First-principles data

| Crystal | System | Theory | Remark | Result |
|---|---|---|---|---|
| clean Cu(111) | trimethylaluminium adsorbed, 0.88 nm² cell | r2SCAN+rVV10 | - | Δμ per cell on adsorption (positive for positive end outward) 0.19 e Å; work function change upon adsorption -0.39 eV; ZPE correction to the adsorption energy 0.01 eV; ΔS<sub>ads</sub> (harmonic, 250 °C, 1 bar) -169 J/(mol K) |
| alpha-cristobalite SiO<sub>2</sub>(101) with 4.9 surface hydroxyls per nm² present as single silanols | HfCl4 adsorbed, 1.63 nm² cell | r2SCAN+rVV10 | - | Δμ per cell on adsorption (positive for positive end outward) -0.65 e Å; ZPE correction to the adsorption energy 0.03 eV; ΔS<sub>ads</sub> (harmonic, 250 °C, 1 bar) -191 J/(mol K) |
| amorphous Al2O3 with 7.2 OH per nm² | tricarbonyl(1,3-cyclohexadiene)ruthenium adsorbed, 1.11 nm² cell | r2SCAN+rVV10 | one patch of a glass that a learned potential made; the slab has a lower form | Δμ per cell on adsorption (positive for positive end outward) 0.29 e Å; ZPE correction to the adsorption energy 0.02 eV; ΔS<sub>ads</sub> (harmonic, 250 °C, 1 bar) -199 J/(mol K) |
| NH<sub>2</sub>/NH-terminated amorphous Si<sub>3</sub>N<sub>4</sub> (4.3 NH<sub>2</sub>/nm², 4.3 NH/nm²) | bis(cyclopentadienyl)dihydridomolybdenum adsorbed, 1.16 nm² cell | r2SCAN+rVV10 | one patch of a glass that a learned potential made; the slab has a lower form | Δμ per cell on adsorption (positive for positive end outward) 0.15 e Å; ZPE correction to the adsorption energy 0.03 eV; ΔS<sub>ads</sub> (harmonic, 250 °C, 1 bar) -177 J/(mol K) |
| clean Co(0001) | (dimethylamino)trimethylsilane adsorbed, 0.84 nm² cell | r2SCAN+rVV10 | - | Δμ per cell on adsorption (positive for positive end outward) 0.72 e Å; work function change upon adsorption -1.55 eV; ZPE correction to the adsorption energy 0.01 eV; ΔS<sub>ads</sub> (harmonic, 250 °C, 1 bar) -197 J/(mol K) |
| Cu<sub>2</sub>O(100) with 5.6 bridging OH/nm² (model of native copper oxide) | tricarbonyl(trimethylenemethane)ruthenium adsorbed, 1.43 nm² cell | r2SCAN+rVV10 | - | Δμ per cell on adsorption (positive for positive end outward) 0.12 e Å; ZPE correction to the adsorption energy 0.01 eV; ΔS<sub>ads</sub> (harmonic, 250 °C, 1 bar) -172 J/(mol K) |
| clean Mo(110) | bis(dimethylamino)dimethylsilane adsorbed, 1.12 nm² cell | r2SCAN+rVV10 | crowded by its periodic images | Δμ per cell on adsorption (positive for positive end outward) 0.75 e Å; work function change upon adsorption -1.24 eV; ZPE correction to the adsorption energy -0.04 eV; ΔS<sub>ads</sub> (harmonic, 250 °C, 1 bar) -256 J/(mol K) |
| clean Pt(111) | trichloro(cyclopentadienyl)hafnium adsorbed, 1.07 nm² cell | r2SCAN+rVV10 | its electronic state is in doubt | Δμ per cell on adsorption (positive for positive end outward) 0.61 e Å; work function change upon adsorption -1.02 eV; ZPE correction to the adsorption energy 0.02 eV; ΔS<sub>ads</sub> (harmonic, 250 °C, 1 bar) -205 J/(mol K) |